ωB97M-V//r²SCAN+rVV10 predicts that the etch step (*Si)3SiH + H2O(g) → (*Si)2SiH(OH) + *SiH (H2O breaking the Si-Si back bond) on Si(111) whose top-layer Si atoms each carry one H (A = 1.15 nm² per surface cell) (remark: not checked against measurements) has an adsorption energy before reaction (negative if bound) of -0.12 eV and an energy of the product relative to the separated reactants of 0.05 eV.